Calculated properties

Q: What does PET-MAD-S 1.6+D3(BJ) (machine-learned potential) give for AsP3Te6 in Cm, No. 8?
A: The volume is 27 Å³/atom.

Task: estimate the HSE12 result for Bi2YLa in R-3m, No. 166.
Answer: elastic constant C33 85.21 GPa, elastic constant C44 45.58 GPa, Poisson's ratio (Hill average) 0.250, longitudinal speed of sound in a polycrystal 3.551 km/s, transverse speed of sound in a polycrystal 2.051 km/s and elastic Debye temperature 209.5 K

Q: What does LDA give for SnZnTi2 in I-4m2, No. 119?
A: The density of states within about 0.2 eV of the Fermi level is 0.701 states/eV per atom and the mean Fermi velocity is 2.042 10⁵ m/s.

Task: estimate the SevenNet-l3i5 (machine-learned potential) result for GaAg4Y in F-43m, No. 216.
Answer: volume 21 Å³/atom